DFT results

| crystal | system | theory | remark | trap level E_t(+1/0) above E_V of monoclinic HfO2 [eV] | trap level E_t(0/-1) above E_V of monoclinic HfO2 [eV] |
|---|---|---|---|---|---|
| Si on Hf's site near the interface of monoclinic HfO2(001) on amorphous SiO2 | 0.4 Å into the monoclinic HfO2 layer from interface 2, 7-fold coordinated by O | HISS | one site in one model; a metastable level in HSE06; includes a wider rearrangement of the stack; the same calculation in HSE06 missed its lab check | 1.50 | 6.14 |